Simulation summary

Ag diffusing interstitially in β-Si$_{3}$N$_{4}$ (space group P6$_{3}$/m) (path: the lowest for long-range travel along one line, charge +1) was studied in HSE (remark: not checked against measurements), where its activation energy for migration equals 0.07 eV, its migration volume (positive if pressure raises the barrier) equals 0.1 Å3, its strain derivative of the migration barrier for biaxial strain in the (001) plane (tensile positive) equals -7 meV/% and its strain derivative of the migration barrier for uniaxial stress along [100] (tensile strain positive) equals -2 meV/%.